Simulation summary

Crystal; Method; Remark; Acceptor level above the valence band maximum [eV]
crystal of GeO2 with aluminum doping of 10^15.1 per cm³, thermally annealed at 1000 °C following 1000 °C growth at anion share 1 under hydrogen at 10^0 bar; HSE (33% exact exchange) with charged-cell correction; hydrogen from H2 or its compound with the anion, whichever gives it the lower chemical potential; 0.692
crystal of AlN with magnesium doping of 10^16.5 per cm³, thermally annealed at 1000 °C following 1000 °C growth at anion share 1 under hydrogen at 10^0 bar; VASP (PBEsol with hybrid band edges); hydrogen from H2 or its compound with the anion, whichever gives it the lower chemical potential; 1.22